First-principles data

## H₂O_ads → OH_ads + H_ads on aluminum-terminated NiAl(100)
harmonic transition-state theory on r2SCAN+rVV10//rev-vdW-DF2 results
remark: the same calculation in rev-vdW-DF2 missed its lab check on barriers
log10 of the forward rate constant in s⁻¹ (200 °C): 10.2
log10 of the forward rate constant in s⁻¹ (300 °C): 10.6
log10 of the forward rate constant in s⁻¹ (400 °C): 10.9
log10 of the backward rate constant in s⁻¹ (300 °C, per site at unit coverages): -3.6
log10 of the reaction probability per collision from the gas (300 °C): 0.0

## reaction Al(hfac)(CH3)* → Al(CH3)* + hfac* on Al/Cu-terminated η2-CuAl(001) (axes b < c < a), hfac: hexafluoroacetylacetonate
harmonic transition-state theory on optB88-vdW//rev-vdW-DF2 results
remark: the same calculation in rev-vdW-DF2 missed its lab check on barriers; a lower path, on which other bonds change too, may exist
log10 of the forward rate constant in s⁻¹ (200 °C): -7.2
log10 of the forward rate constant in s⁻¹ (300 °C): -3.5
log10 of the forward rate constant in s⁻¹ (400 °C): -0.9
log10 of the backward rate constant in s⁻¹ (300 °C, per site at unit coverages): 5.1

## reaction TiCpCl3* → TiCpCl2* + Cl* on Si-terminated C54-TiSi2(111) precovered with 8.8 Si per nm², 1.36 nm² cell
harmonic transition-state theory on r2SCAN+rVV10//rev-vdW-DF2 results
remark: the same calculation in rev-vdW-DF2 missed its lab check on clean surfaces' barriers; may be too fast, as any rise to the separated fragments isn't counted
log10 of the forward rate constant in s⁻¹ (200 °C): 8.5
log10 of the forward rate constant in s⁻¹ (300 °C): 9.1
log10 of the forward rate constant in s⁻¹ (400 °C): 9.6
log10 of the reaction probability per collision from the gas (300 °C): -3.3

## the reaction CH2CHCCH* → CHCHCCH* + H* on Ir(100)
harmonic transition-state theory on RPBE//rev-vdW-DF2 results
log10 of the forward rate constant in s⁻¹ (200 °C): 10.1
log10 of the forward rate constant in s⁻¹ (300 °C): 10.7
log10 of the forward rate constant in s⁻¹ (400 °C): 11.0
log10 of the backward rate constant in s⁻¹ (300 °C, per site at unit coverages): 7.8
log10 of the reaction probability per collision from the gas (300 °C): 0.0

## the reaction Co(acac)3* → Co(acac)2* + acac* on Si-terminated CoSi2(111) precovered with 6.1 H per nm², 1.49 nm² cell, acac: acetylacetonate
harmonic transition-state theory on r2SCAN+rVV10//rev-vdW-DF2 results
remark: the same calculation in rev-vdW-DF2 missed its lab check on clean surfaces' barriers; DFT didn't follow the whole path; may be too fast, as any rise to the separated fragments isn't counted
log10 of the forward rate constant in s⁻¹ (200 °C): 1.5
log10 of the forward rate constant in s⁻¹ (300 °C): 3.7
log10 of the forward rate constant in s⁻¹ (400 °C): 5.3
log10 of the reaction probability per collision from the gas (300 °C, if the layer doesn't block it): -9.0

## decomposition of SiHCl₃* to SiCl₃* + H* over silicon-terminated TaSi₂(101̄2) with preadsorbed iodine (6.5 atoms/nm²), 1.53 nm² cell
harmonic transition-state theory on r2SCAN+rVV10//rev-vdW-DF2 results
remark: the same calculation in rev-vdW-DF2 missed its lab check on clean surfaces' barriers; the surface itself rearranges; an adsorbed state may be short-lived; the barrier may be too high, as the path starts above the reactants' lowest state; the layer rearranges into a higher form than its reference, and a lower one may exist; the search may have missed a lower arrangement of the layer; may be too fast, as any rise to the separated fragments isn't counted
log10 of the forward rate constant in s⁻¹ (200 °C): -22.9
log10 of the forward rate constant in s⁻¹ (300 °C): -16.9
log10 of the forward rate constant in s⁻¹ (400 °C): -12.7

## reaction Co(CH₂CHCH₂)(CO)₃* → Co(CH₂CHCH₂)(CO)₂* + CO* on Co/Si-terminated CoSi(100) precovered with 15.4 H per nm², 1.56 nm² cell
harmonic transition-state theory on optB88-vdW//rev-vdW-DF2 results
remark: the same calculation in rev-vdW-DF2 missed its lab check on clean surfaces' barriers; an adsorbed state may be short-lived; may be too fast, as any rise to the separated fragments isn't counted
log10 of the forward rate constant in s⁻¹ (200 °C): 10.4
log10 of the forward rate constant in s⁻¹ (300 °C): 11.0
log10 of the forward rate constant in s⁻¹ (400 °C): 11.4

## reaction CH3OH* → CH3* + OH* on Rh(111) precovered with 2.5 Me-amd per nm², 1.57 nm² cell, Me-amd: N,N'-dimethylacetamidinate
harmonic transition-state theory on optB88-vdW//rev-vdW-DF2 results
remark: the same calculation in rev-vdW-DF2 missed its lab check on clean surfaces' barriers; the barrier may be too high, as the path starts above the reactants' lowest state
log10 of the forward rate constant in s⁻¹ (200 °C): -7.2
log10 of the forward rate constant in s⁻¹ (300 °C): -3.7
log10 of the forward rate constant in s⁻¹ (400 °C): -1.3
log10 of the backward rate constant in s⁻¹ (300 °C, per site at unit coverages): -3.3
log10 of the reaction probability per collision from the gas (300 °C, if the layer doesn't block it): -12.0